Calculated properties

compound & space group & system & method & remark & result \\
\hline
MoO₂Br₂/Si₂H₆ thermal ALD process for MoSi₂ on Si-terminated hexagonal MoSi₂(101̄1) & - & doses: 10 Pa for 2 s then 100 Pa for 10 s, with 5 s purges & a mean-field microkinetic model on optB88-vdW//rev-vdW-DF2 (worse than guessing on published processes) & this model missed its lab check; some by-products' volatility is assumed; saturation is unsure, as dense layers rebuild the surface; no growth of MoSi2, with solid SiO2 favoured; that may be false, as this functional puts deposition too far uphill; not yet steady & net number of Mo atoms deposited per unit area per cycle at 100 °C 0.00 atoms/nm²; net number of Si atoms deposited per unit area per cycle at 100 °C 0.00 atoms/nm² \\
gaseous Mn(allyl) & - & name: (allyl)manganese & G0W0@ωB97X-D3(BJ)//ωB97X-D3(BJ) & not checked against measurements & vertical ionization energy from occupied level 13 (counted from the HOMO, degenerate levels as one) 13.6 eV; vertical ionization energy from occupied level 14 (counted from the HOMO, degenerate levels as one) 14.7 eV; vertical ionization energy from occupied level 15 (counted from the HOMO, degenerate levels as one) 14.8 eV; vertical ionization energy from occupied level 16 (counted from the HOMO, degenerate levels as one) 16.2 eV; vertical ionization energy from occupied level 17 (counted from the HOMO, degenerate levels as one) 16.4 eV; vertical ionization energy from occupied level 18 (counted from the HOMO, degenerate levels as one) 18.6 eV \\
wurtzite GaN & P6₃mc & Fe incorporated on the Ga sublattice next to B incorporated on the Ga sublattice, charge -1, spin 2, about C1 symmetry, nucleus: Ga with 4 N at 1.91 to 1.97 Å, 3.23 Å from the atom with the most spin, mean of 2 alike & r2SCAN on HSE06 geometries & - & ⁶⁹Ga quadrupole coupling constant -11.8 MHz; atomic spin population (Voronoi partitioning) 0.007 electrons \\
the first transition state in the aqueous cleavage of the Si-O bond of SiF3-OSi(OH)3 (a cluster model of SiO2) by HF & - & no further explicit waters, etchant at 1 mol/L, associative path; at this point: Si-F forms and H transfer & ωB97M-V/SMD//B3LYP-D4 & - & Wiberg bond index of the Si–O bond to the leaving group 0.58; charge of the central Si in Knizia's intrinsic atomic orbital scheme 2.12 e; IAO charge q(O) of the leaving atom -0.92 e; Wiberg bond order of the Si–F bond being formed 0.31 \\
post-reaction complex of the gas-phase ligand exchange InF₃ + Al(N(CH₃)₂)3 → In(N(CH₃)₂)F₂ + Al(N(CH₃)₂)2F & - & total electron spin 0 & PW6B95-D3(BJ)//ωB97X-D3(BJ) & not checked against measurements & H − H(separated reactants) at 298 K -321.0 kJ mol⁻¹ \\
melt-quenched amorphous InGaZnO₄ (quench rate 3 K/ps) & - & 20 O atoms (those within 4 Å of the defect) at an O vacancy with one H 4.4 Å away (charge +1; as H on metal; the missing O was bonded to 2 Ga and 1 Zn; the metals nearest to the vacant site are Ga at 1.8 Å, Ga at 2.0 Å, Zn at 2.7 Å, Zn at 2.9 Å and Zn at 3.2 Å) & r2SCAN & not checked against measurements; a learned potential made the glass; without the cell's charged background, about 0.2 eV higher per unit of positive charge & site-averaged initial-state O 1s CLBE shift relative to the same sites without the defect 0.06 eV \\
HF adsorbed on Si-terminated IrSi(011) (axes b < a < c) precovered with 10.2 F per nm² & - & 1.57 nm² cell & rev-vdW-DF2 & this method missed its lab check on clean surfaces; the surface itself rearranges; the layer rearranges into a lower form than its reference; an adsorbed state may be short-lived; the layer has a lower arrangement that the search missed; the search may have missed a lower arrangement of the layer; may include a further rebuilding of the surface & adsorbate binding energy (negative = attractive) -0.27 eV; change in adsorption energy relative to the clean surface (positive = weaker binding) 0.06 eV \\
amorphous In-Ga-Zn oxide (In:Ga:Zn = 3:2:1) & - & Ga atom (bonded to 4 O; to 5 O without the defect; 2.57 Å from the defect) at an O vacancy (charge 0; the missing O was bonded to 1 In and 2 Ga; nearest metals In at 1.7 Å, Ga at 1.8 Å, Ga at 2.6 Å, Ga at 3.1 Å and In at 3.8 Å) & LAK on r2SCAN geometries & such values missed their lab check; a learned potential made the glass & ⁷¹Ga QCC (C_Q) 28.8 MHz \\